DFT results

formula & space group & theory & formation energy referenced to the I4/mmm phases of KNa$_2$NiO$_2$ and KLi$_2$NiO$_2$ [meV/atom] \\
\hline
KNaLiNiO$_2$ & I-4m2 & PET-OMat-S (machine-learned potential) & 36.55 \\